Calculated properties

PBEsol on HSE06 geometries run on hexagonal La2O3 (space group P-3m1), Ge on La's site next to N on O's site, charge +3, spin 1/2, on the O site with 4 La at a mean 2.39 Å, about C1 symmetry, nucleus: La with 7 O at 2.32 to 2.85 Å and 1 N at 2.86 Å, 2.86 Å from the atom with the most spin (remark: the isotropic part lacks core polarization) finished: isotropic ¹³⁹La hyperfine coupling a = -11.4 MHz, axial ¹³⁹La hyperfine coupling b (A∥ = a + 2b) = 2.90 MHz